Computed values

When the (100) surface of YIrZn (space group Cmcm) (4.1 Å film) is calculated with DFT-PBEsol, the surface energy is 1.53 J/m². We ran DFT-PBEsol on substitutional Cd on the Sn site in Zr5Sn3P (space group P63/mcm, No. 193) (sublattice concentration 1/12) and found that its substitution energy is 1.65 eV. We ran PET-OMAD-S (machine-learned potential) on Ca2CdBi2(100) surface (space group Cmc21, No. 36) (9.5 Å thin film) and found that its surface energy is 0.70 J/m². We ran HSE03 on OsSbTe (space group P21/c, No. 14) and found that its calculated smallest direct gap is 1.625 eV. When a neutral Si-on-Ni antisite defect (4-fold site) in LaNi2Si2 (space group P4/nmm, No. 129) (supercell size: 30 atoms) is calculated with vdW-DF3-opt1, the density of states within about 0.4 eV of the Fermi level is 0.525 states/eV per atom. We ran DFT-PBEsol on Sn2Ge4Te3S3 (space group Pm, No. 6) and found that its volume is 25.1 Å³ per atom. When a neutral Te vacancy (site 4 of 4) in a sheet of Ga6Te4SeS (supercell size: 60 atoms) is calculated with DFT-HSE06, the calculated widest gap near the Fermi level is 1.661 eV and the calculated gap between filled and empty levels is 1.661 eV. When the (10-10) surface of Sc6RhAs2 (space group P-62m) (19.0 Å film) is calculated with r2SCAN+SOC, the density of states within about 0.2 eV of the Fermi level is 1.084 states/eV per atom. When CoPdO3 (space group R-3, No. 148) is calculated with DFT (LDA), the density of states within about 0.4 eV of the Fermi level is 0.660 states/eV per atom. When YbZnSn(10-10) surface (space group P63mc, No. 186) (15.9 Å thin film) is calculated with SOGGA, the work function is 4.33 eV. When substitutional Te on the Bi site in Ba5Bi2O2 (space group C2/m, No. 12) (sublattice concentration 1/8) is calculated with DFT-r2SCAN, the lattice constant a is 14.32 Å, the lattice constant b is 5.581 Å, the lattice constant c is 8.138 Å and the change in volume per atom is -0.758 %. When PtAuAg2 (space group R-3m, No. 166) is calculated with DFT-PBEsol, the elastic Debye temperature is 230.6 K.